Simulation summary

When the initial uptake of bis(cyclopentadienyl)dimethylhafnium after the inhibitor 3-hexyne (100 Pa; a layer with a one-molecule gap in each cell wherever it stays) on bare W(110) versus amorphous SiO2 with 4.1 OH per nm² (precursor at 10 Pa) is calculated with transition-state theory on r2SCAN+rVV10 (no better than guessing on published processes) (remark: this method missed its lab check on sticking probabilities; first steps on ideal surfaces, not a film's selectivity; one patch of a glass that a learned potential made; the limits are for a further step that takes 1 s or no time; the slab has a lower form; this approach missed its lab check on selectivity; uptake on W(110) is rough), the lower limit of the common logarithm of the W(110)-to-SiO2 uptake-rate ratio at 350 °C is -22.3 and the upper limit of log10 of the uptake rate on W(110) over that on SiO2 at 350 °C is -21.3.